Simulation summary

GGA-PBEsol gives trigonal CdGeTeO6 (P312, no. 149) a Hill shear modulus of 55.14 GPa, a Hill-averaged Young's modulus of 145.0 GPa, an elastic stiffness coefficient c11 of 284.5 GPa, an elastic stiffness coefficient c12 of 136.0 GPa and an elastic stiffness coefficient c13 of 70.99 GPa.
LDA predicts that a (101)-oriented surface of tetragonal RhCo4 intermetallic (I4/mmm, no. 139) (10.1 Å slab) has a net magnetization of 1.39 μ_B/atom.
rSCAN gives orthorhombic Ga2Al3P4As (010) (Imm2, no. 44) (3.9 Å slab) (remark: doubtful: it includes the strain energy of another functional's geometry) a surface energy per unit area of 0.74 J/m².
r2SCAN+D3(BJ) predicts that In5Ga3Te2Se6 (P3m1) has an a-axis lattice constant of 3.998 Å and a cell parameter along the c axis of 33.61 Å.
r2SCANh gives Ca substituting for Zn in ZnWO4 (P2/c) (1 in 4) a theoretical largest eigenvalue gap in the neighborhood of the Fermi level of 4.519 eV and a theoretical energy gap between occupied and unoccupied states of 4.519 eV.
GGA-PBEsol gives a Zn dopant on an In site (Zn_{In}) in tetragonal Mg2NbIn intermetallic (P4/mmm, no. 123) (1 of 8 replaced) a substitutional energy of 0.29 eV.
GGA-PBEsol gives a neutral Ga vacancy (site 3 of 4) in Ga4BAs5 (R3m) (70-atom cell, from the pure elements) a defect formation energy of 2.52 eV.
MS1 gives a (001)-oriented surface of orthorhombic NbPtAu intermetallic (Cmcm, no. 63) (4.6 Å slab) a density of states N(E) averaged over approximately EF ± 0.2 eV of 0.900 states/eV per atom.